Calculated properties

compound, symmetry, functional, result
YPdAl3, #11, r2SCAN, R(450 nm) 51 %; R(550 nm) 57 %; R(633 nm) 57 %; R(650 nm) 56 %
YMgZr2, P4mm, r2SCAN, volume per atom 25.3 A^3/atom
C4H5CoN9, #14, r2SCAN+rVV10, 11 component of the elastic stiffness tensor in Voigt notation 50.5 GPa; 12 component of the elastic stiffness tensor in Voigt notation 32.7 GPa; 13 component of the elastic stiffness tensor in Voigt notation 15.2 GPa; 22 component of the elastic stiffness tensor in Voigt notation 41.7 GPa; 23 component of the elastic stiffness tensor in Voigt notation 19.6 GPa; 33 component of the elastic stiffness tensor in Voigt notation 45.5 GPa
CaCuW2O8, P-1, r2SCAN, CBM effective mass 6.30 m_0
Cr2WF8, #2, r2SCAN+U, avg. Bader vol. (Cr) 10.8 Å³; avg. Bader vol. (W) 11.6 Å³; avg. Bader vol. (F) 13.7 Å³
CuRe2(NH3)4O8, #2, r2SCAN+U+rVV10, volume per atom 10.2 A^3/atom
BaPuPt2As2, #164, r2SCAN, Fermi-level DOS including spin-orbit effects 0.53 per eV per atom
TaBS, #166, r2SCAN+rVV10, 11 component of the elastic stiffness tensor in Voigt notation 327 GPa; 12 component of the elastic stiffness tensor in Voigt notation 76.6 GPa; 13 component of the elastic stiffness tensor in Voigt notation 18.0 GPa; 33 component of the elastic stiffness tensor in Voigt notation 79.1 GPa; 44 component of the elastic stiffness tensor in Voigt notation 18.4 GPa; 14 component of the elastic stiffness tensor in Voigt notation 1.6 GPa